r²SCAN predicts that Ru4NiY5 (P4/mmm) has a reflectivity at 450 nm of 38 %, a reflectivity at 550 nm of 43 %, a reflectivity at 633 nm of 52 % and a reflectivity at 650 nm of 54 %.
r²SCAN gives Al2GaPtBa2 (P4mm) a reflectivity at 450 nm of 54 %, a reflectivity at 550 nm of 57 %, a reflectivity at 633 nm of 61 % and a reflectivity at 650 nm of 62 %.
r²SCAN predicts that Sr2NiAsN (P4/mmm) has a reflectivity at 450 nm of 46 %, a reflectivity at 550 nm of 48 %, a reflectivity at 633 nm of 46 % and a reflectivity at 650 nm of 46 %.
r²SCAN predicts that Zn4Cu5Ca2 (Fmmm) has a reflectivity at 450 nm of 60 %, a reflectivity at 550 nm of 71 %, a reflectivity at 633 nm of 74 % and a reflectivity at 650 nm of 74 %.
r²SCAN+rVV10 predicts that BiGe2Te4 (Cmcm) has a reflectivity at 450 nm of 65 %, a reflectivity at 550 nm of 66 %, a reflectivity at 633 nm of 66 % and a reflectivity at 650 nm of 66 %.
r²SCAN gives SnGaTi6 (Pm-3) a reflectivity at 450 nm of 55 %, a reflectivity at 550 nm of 58 %, a reflectivity at 633 nm of 57 % and a reflectivity at 650 nm of 57 %.
r²SCAN gives BiPd12Sc3 (P4/mmm) a reflectivity at 450 nm of 65 %, a reflectivity at 550 nm of 58 %, a reflectivity at 633 nm of 52 % and a reflectivity at 650 nm of 51 %.
r²SCAN predicts that Mg2Pd3Cu3 (Pmmm) has a reflectivity at 450 nm of 58 %, a reflectivity at 550 nm of 64 %, a reflectivity at 633 nm of 65 % and a reflectivity at 650 nm of 65 %.
r²SCAN predicts that AlZn4Ag5 (P4/mmm) has a reflectivity at 450 nm of 65 %, a reflectivity at 550 nm of 62 %, a reflectivity at 633 nm of 59 % and a reflectivity at 650 nm of 60 %.
r²SCAN gives Sn3In3Au4 (Cm) a reflectivity at 450 nm of 74 %, a reflectivity at 550 nm of 77 %, a reflectivity at 633 nm of 79 % and a reflectivity at 650 nm of 78 %.
r²SCAN gives PtCo2Zr8 (C2/m) a reflectivity at 450 nm of 54 %, a reflectivity at 550 nm of 54 %, a reflectivity at 633 nm of 56 % and a reflectivity at 650 nm of 57 %.
r²SCAN predicts that PtNiY2C (P4/mmm) has a reflectivity at 450 nm of 48 %, a reflectivity at 550 nm of 51 %, a reflectivity at 633 nm of 52 % and a reflectivity at 650 nm of 51 %.
r²SCAN predicts that BiNi (Cmcm) has a reflectivity at 450 nm of 53 %, a reflectivity at 550 nm of 58 %, a reflectivity at 633 nm of 66 % and a reflectivity at 650 nm of 67 %.
r²SCAN predicts that IrPtGa2 (P4/mmm) has a reflectivity at 450 nm of 48 %, a reflectivity at 550 nm of 45 %, a reflectivity at 633 nm of 52 % and a reflectivity at 650 nm of 54 %.
r²SCAN predicts that In7HfMg4 (P-3m1) has a reflectivity at 450 nm of 82 %, a reflectivity at 550 nm of 82 %, a reflectivity at 633 nm of 79 % and a reflectivity at 650 nm of 79 %.
r²SCAN gives PtRh2Sb (Immm) a reflectivity at 450 nm of 58 %, a reflectivity at 550 nm of 60 %, a reflectivity at 633 nm of 62 % and a reflectivity at 650 nm of 62 %.
r²SCAN gives IrFeMn6 (P4/mmm) a reflectivity at 450 nm of 55 %, a reflectivity at 550 nm of 58 %, a reflectivity at 633 nm of 59 % and a reflectivity at 650 nm of 59 %.
r²SCAN predicts that La4N2BrCl (P-6m2) has a reflectivity at 450 nm of 8 %, a reflectivity at 550 nm of 54 %, a reflectivity at 633 nm of 61 % and a reflectivity at 650 nm of 62 %.
r²SCAN gives Rb (I41/amd) a reflectivity at 450 nm of 74 %, a reflectivity at 550 nm of 82 %, a reflectivity at 633 nm of 85 % and a reflectivity at 650 nm of 86 %.
r²SCAN predicts that RuTiY2Si2 (P-4m2) has a reflectivity at 450 nm of 44 %, a reflectivity at 550 nm of 43 %, a reflectivity at 633 nm of 52 % and a reflectivity at 650 nm of 52 %.
r²SCAN gives AuNb3Ta2 (P4/mmm) a reflectivity at 450 nm of 53 %, a reflectivity at 550 nm of 54 %, a reflectivity at 633 nm of 59 % and a reflectivity at 650 nm of 60 %.
r²SCAN predicts that Mg5La (Cmmm) has a reflectivity at 450 nm of 65 %, a reflectivity at 550 nm of 71 %, a reflectivity at 633 nm of 72 % and a reflectivity at 650 nm of 71 %.
r²SCAN gives Zn4Au2Ni (I4/mmm) a reflectivity at 450 nm of 57 %, a reflectivity at 550 nm of 63 %, a reflectivity at 633 nm of 69 % and a reflectivity at 650 nm of 72 %.
r²SCAN gives Cu4ZnSi (Cmcm) a reflectivity at 450 nm of 63 %, a reflectivity at 550 nm of 64 %, a reflectivity at 633 nm of 72 % and a reflectivity at 650 nm of 74 %.